Cd6Te5Se (P31m, trigonal) by PBE => Debye temperature (elastic) 158.3 K
HfTiGe2Si2 (C2, monoclinic), (100) slab, slab thickness = 8.8 Å by PBE => density of electronic states g(E) within roughly 0.2 eV on either side of the Fermi level 0.505 states/eV per atom
cubic aluminum phosphide, (110) slab, slab thickness = 3.9 Å by PBEsol => ionization potential (IP) 6.05 eV
calcium fluoride (Fm-3m, cubic), neutral interstitial Cu atom, periodic cell with 24 atoms by LDA => total spin magnetic moment of the cell 0.999 μ_B, maximum local spin moment 0.416 μ_B
RbCuBr3 (Pbcn), (010) surface, 6.1 Å film by PBEsol (remark: not the ground state) => surface energy γ 0.09 J/m^2
Zr2As3Se (P4mm, tetragonal), Br dopant on a Se site, 1-in-4 replacement by PBEsol => density of electronic states g(E) within roughly 0.4 eV on either side of the Fermi level 0.278 states/eV per atom
B2CTe (P3m1, trigonal), isolated sheet, thickness of 2 layers by PBE+rVV10L (remark: doubtful: differences from other cells or methods may come from unequal k-meshes, smearings or other settings) => density of electronic states g(E) within roughly 0.2 eV on either side of the Fermi level 0.267 states/eV per atom
PbCdS2 (Pmn21), (100) surface, 5.8 Å film by LDA (remark: doubtful: it includes the strain energy of another functional's geometry) => surface energy γ 0.77 J/m^2
MgZnO2 (R-3m), (10-10) surface, 4.4 Å film by PBE => surface energy γ 1.69 J/m^2
copper chromium disulfide (R3m, rhombohedral), neutral Cu vacancy, periodic cell with 28 atoms by PBEsol => mean outward relaxation of the nearest neighbours around the defect 0.004 angstrom, greatest distance moved by any host atom 0.089 angstrom
InGa5N6 (Cm, monoclinic) by HSE06@PBE => calculated bandgap 2.42 eV
Zr3WMo2N6 (R3), Hf substituting for Zr (site 2 of 3), 16.7% Hf by PBEsol => unit-cell parameter a 5.095 angstrom, c lattice constant 17.37 angstrom, average nearest-neighbor distance at the 6-coordinate dopant site 2.253 angstrom, ΔV_atom/V_atom -0.247 %
LaZrBr2 (R3m, rhombohedral), isolated sheet, thickness of 3 layers by PBE+D3(BJ) => nearest-neighbor distance averaged over all atoms 2.914 angstrom, vertical distance between the top and bottom atoms 26.30 angstrom, mean interlayer distance 9.797 angstrom
Sn3S4Se2 (C2/m), sheet, 1 layer by PBE+D3(BJ) => E_vac − E_CBM 5.17 eV
CoCu (R-3m, rhombohedral), neutral Cu vacancy, 32-atom supercell, Co-rich conditions by MACE-MPA-0 (machine-learned potential) => formation enthalpy 1.46 eV
CaCuP (P63/mmc, hexagonal), (11-20) slab, slab thickness = 8.0 Å by LDA => E_vac − E_CBM 3.20 eV
HfZrNbN3 (Imm2, orthorhombic) by PBE => cell volume per atom 11.6 Å³ per atom
rock-salt ZnO (Fm-3m), (001) surface, 8.5 Å film by PW91 (remark: doubtful: it includes the strain energy of another functional's geometry) => surface energy γ 0.51 J/m^2
YCl, sheet by PBE => workfunction 4.79 eV
TiPBr (P3m1, trigonal), Ge dopant on a P site, 1-in-9 replacement by r2SCAN+D3(BJ) => substitution energy 2.18 eV
GaAl5N6 (P3m1, trigonal), Si dopant on an Al site (site 3 of 5), dopant: Si, 5% by PBEsol => unit-cell parameter a 3.126 angstrom, c lattice constant 15.08 angstrom, average nearest-neighbor distance at the 4-coordinate dopant site 1.787 angstrom, ΔV_atom/V_atom 0.069 %
ZrS2 (P-3m1), under -4.5% of biaxial strain in the (0001) plane by PBE0@PBE => calculated widest gap in the density of states around E_F 1.686 eV, calculated ε(lowest unoccupied) − ε(highest occupied) 1.686 eV; vs experimental value: unstrained ZrS2 (1T, P-3m1): band gap 1.68 eV
TaN (P-62m), (10-10) surface, 6.0 Å film by PW91 => workfunction 3.34 eV; vs experimental value: TaN (phase not stated): work function 4.3 eV (film, approximate, gate metal)
SnGe (C2/m, monoclinic), (100) slab, slab thickness = 16.1 Å by PBEsol => workfunction 4.34 eV